Calculated properties

1. gaseous BOF, name: fluorooxoboron: ωB97M-V//ωB97X-D3(BJ) (remark: not checked against measurements; the ion is at best metastable) AEA -0.09 eV, anion vertical detachment energy 1.14 eV
2. gaseous Ta(NtBu)Br2, name: dibromo(tert-butylimido)tantalum: r2SCAN-D4//ωB97X-D3(BJ) (remark: not checked against measurements; a ground state's spin is unsure) AEA 1.43 eV, anion vertical detachment energy 1.48 eV
3. gaseous C2HF5, name: pentafluoroethane: ωB97M-V//ωB97X-D3(BJ) (remark: not checked against measurements; the ion is at best metastable) adiabatic electron affinity with substantial bond lengthening in the anion -0.83 eV, vertical detachment energy of the anion (strongly elongated geometry) 2.58 eV
4. gaseous Zr(iPr)(OMe)3, name: isopropyltrimethoxozirconium: PBE0-D3(BJ)//ωB97X-D3(BJ) (remark: not checked against measurements; the ion is at best metastable) AEA -0.38 eV, anion vertical detachment energy 0.69 eV
5. gaseous GaS, name: gallium monosulfide: PBE0-D3(BJ)//ωB97X-D3(BJ) (remark: this method's mean absolute error is over its lab check's limit) AEA 2.65 eV
6. gaseous SiH3SiH2SiH2SiH2: ωB97M-V//ωB97X-D3(BJ) (remark: not checked against measurements) AEA 2.16 eV
7. gaseous CF3CH2CF3, name: 1,1,1,3,3,3-hexafluoropropane: ωB97M-V//ωB97X-D3(BJ) (remark: not checked against measurements; the ion is at best metastable) AEA with rearrangement upon electron attachment -0.55 eV, VDE of the rearranged anion 3.27 eV
8. gaseous SnMe2(NH2)2, name: diamidodimethyltin: CCSD(T)//ωB97X-D3(BJ) (remark: not checked against measurements; the ion is at best metastable) AEA -0.33 eV, anion vertical detachment energy 0.81 eV